DFT results

According to r2SCAN shifted to the HSE06 gap, Rb4NaCu3F12 in I4/mmm has a RI at 589 nm (polarization ⊥ c) of 0.82 and a refractive index along the c axis at 589 nm of 1.80. According to r2SCAN meta-GGA, monoclinic Ba3Pt3In in No. 12 has a bandgap calculated with spin–orbit coupling (SOC) of 0.00 eV. At the r2SCAN meta-GGA level, monoclinic V4W2Zn3C3 in No. 15 shows a mean Bader effective charge QB of V of 1.22 e, a mean Bader effective charge QB of W of 0.86 e, a mean Bader effective charge QB of Zn of -0.43 e and a mean Bader effective charge QB of C of -1.77 e. At the r2SCAN+rVV10 level, triclinic C7H14Cl2N6OS2 in No. 2 shows an energy above hull (E_hull) of 212 meV/atom, a cohesive energy (E_coh) of 4.21 eV/atom and a mass per unit volume of 1.65 g/cm³.